Calculated properties

ST12 germanium, Li_Ge (site 1 of 2), 1 in 48; rev-vdW-DF2 (remark: doubtful: it includes the strain energy of another functional's geometry); substitutional energy: 0.9 eV
Rh5Ni4 [I4/mmm, no. 139], (001) slab, 3.6 Å film; PET-OMat-S (machine-learned potential); surface energy γ: 2.2 J/m²
Mg2HgZn5S8 [P3m1], neutral S vacancy (site 8 of 8), 64-atom cell; HSE06; computed maximum gap around the Fermi energy: 2.103 eV; computed occupied-unoccupied gap: 2.103 eV
BaAg12 [C2/m], neutral Ag vacancy (site 1 of 3), 26-atom cell, Ba-rich; rev-vdW-DF2 (remark: doubtful: it includes the strain energy of another functional's geometry); E_f: 0.8 eV